- AlIn<sub>3</sub>O<sub>6</sub> (R-3): r2SCAN+rVV10 m*<sub>DOS</sub>,e 0.25 m0, hole density-of-states effective mass 11.55 m0, smallest splitting between the lowest and next conduction bands near the conduction band minimum 3.65 eV, lightest principal electron mass 0.25 m0, m*<sub>e</sub> along the heaviest axis 0.26 m0, absolute CBM offset between spin channels 0.00 eV